crystal	space group	method	width of the hyperbolic region [eV]	mean imaginary part of the interband dielectric function from 800 to 2500 nm
Cd$_{2}$Sc$_{2}$C	R-3m	r2SCAN	0.00	33
Ga$_{4}$AgPtY$_{2}$	Amm2	r2SCAN	0.00	32
TbB$_{2}$C$_{2}$	P4/mbm	r2SCAN	0.13	7.5
CuPt$_{2}$Li$_{6}$	R-3m	r2SCAN	0.00	14
Ni2GeP	Pnma	r2SCAN	0.00	37
Zn$_{15}$Pt$_{2}$Sr$_{2}$	R-3m	r2SCAN	0.00	69
PtPd$_{4}$Ca$_{5}$	P4/mmm	r2SCAN	0.00	40
KNi2In9	P6/mmm	r2SCAN	0.00	51
Ga$_{12}$Zn$_{6}$Ag	R-3	r2SCAN	0.00	102
ZnPdCa$_{3}$	P2$_{1}$/m	r2SCAN	0.00	37
Sc$_{8}$BiS$_{4}$	I4/m	r2SCAN	0.00	36
Sn$_{2}$Rh$_{4}$YLa	P-6m2	r2SCAN	0.00	36